Simulation summary

r²SCAN-D4//PBE0-D3(BJ) gives the gas-phase reaction Ge(hmds)2 + H2O → Ge(hmds)(OH) + SiMe3(NHSiMe3) (hmds: bis(trimethylsilyl)amido) (remark: not checked against measurements) a reaction enthalpy at 298 K of -51.3 kJ/mol.
CCSD(T)//ωB97X-D3(BJ) gives RhCl(CO)2 + Si2H6 → RhH(CO)2 + SiH3SiH2Cl (gas-phase ligand exchange) (remark: not checked against measurements) a reaction enthalpy at 298 K of 0.8 kJ/mol.
PBE0-D3(BJ)//ωB97X-D3(BJ) predicts that the gas-phase proton-transfer reaction SiH3N(CH3)2 + HCl → SiH2ClN(CH3)2 + H2 has a reaction enthalpy at 298 K of -100.8 kJ/mol.
PBE0-D3(BJ)//ωB97X-D3(BJ) gives the bimolecular gas-phase abstraction step CH3 + AlF3 → CH3F + AlF2 a reaction enthalpy at 298 K of 166.2 kJ/mol.
PW6B95-D3(BJ)//ωB97X-D3(BJ) predicts that the gas-phase reaction Si(CH3)3(NHSi(CH3)3) + cyclo[OSiH2OSiH2] → Si(CH3)3(NHSiH2OSiH2OSi(CH3)3) (second reactant: a molecular model of a siloxane ring of two Si; surface modeled: silica) (remark: not checked against measurements) has a reaction enthalpy at 298 K of -157.3 kJ/mol.
r²SCAN-D4//PBE0-D3(BJ) gives the gas-phase reaction HfMe4 + H2S → HfMe3(SH) + CH4 (remark: not checked against measurements; a structure keeps a stray imaginary mode) a reaction enthalpy at 298 K of -143.2 kJ/mol.
PBE0-D3(BJ) gives the gas-phase reaction AlMe2(OiPr) → AlMe2(OH) + propene (remark: not checked against measurements) a reaction enthalpy at 298 K of 66.2 kJ/mol and a reaction entropy at 298 K and 1 bar of 176 J/(mol K).
CCSD(T)//ωB97X-D3(BJ) gives WF6 + SiH2Cl2 → WHF5 + SiHCl2F (gas-phase ligand exchange) (remark: not checked against measurements) a reaction enthalpy at 298 K of 21.4 kJ/mol.
r²SCAN-D4//PBE0-D3(BJ) predicts that the gas-phase reaction ZnH(nPr) → Zn + C3H8 (remark: not checked against measurements) has a reaction enthalpy at 298 K of -28.1 kJ/mol.
CCSD(T)//PBE0-D3(BJ) gives the gas-phase reaction AlCl2(OiPr) → AlHCl2 + Me2CO (remark: not checked against measurements) a reaction enthalpy at 298 K of 180.9 kJ/mol.
CCSD(T)//PBE0-D3(BJ) gives the gas-phase reaction Ir(C5Me5)(chd) + NH3 → Ir(NH2)(chd) + C5Me5H (chd: 1,3-cyclohexadiene) (remark: not checked against measurements) a reaction enthalpy at 298 K of 206.2 kJ/mol.
ωB97M-V//PBE0-D3(BJ) predicts that the gas-phase reaction Al(iPr-amd)I2 → Al(iPr-amd)I + I (iPr-amd: N,N'-diisopropylacetamidinate) (remark: not checked against measurements) has a reaction enthalpy at 298 K of 366.3 kJ/mol.
r²SCAN-D4//ωB97X-D3(BJ) gives the formation of RhH(NH2)Cl3 from RhCl3 and NH3 by gas-phase oxidative addition (remark: the same calculation in ωB97M-V missed its lab check on transition metals' reaction enthalpies; a ground state's spin is unsure; a species has a lower, rearranged form) a reaction enthalpy at 298 K of -29.9 kJ/mol.
r²SCAN-D4//PBE0-D3(BJ) gives the gas-phase reaction MoO2(acac)2 → MoO(acac)2 + O (acac: acetylacetonate) (remark: not checked against measurements; a ground state's spin is unsure) a reaction enthalpy at 298 K of 581.7 kJ/mol.
ωB97M-V//PBE0-D3(BJ) predicts that the gas-phase reaction RhCp(cod) + H2 → RhH(cod) + CpH (cod: 1,5-cyclooctadiene) (remark: not checked against measurements) has a reaction enthalpy at 298 K of 205.9 kJ/mol, a Gibbs energy of reaction at 298 K and 1 bar of 187 kJ/mol, a Gibbs energy of reaction at 500 K and 1 bar of 173 kJ/mol and a Gibbs energy of reaction at 700 K and 1 bar of 161 kJ/mol.
PW6B95-D3(BJ)//ωB97X-D3(BJ) gives the gas-phase abstraction Ni(tmeda)Cl2 + CH3 → Ni(tmeda)Cl + CH3Cl (tmeda: tetramethylethylenediamine) (remark: the same calculation in ωB97M-V missed its lab check on transition metals' reaction enthalpies) a reaction enthalpy at 298 K of -8.7 kJ/mol.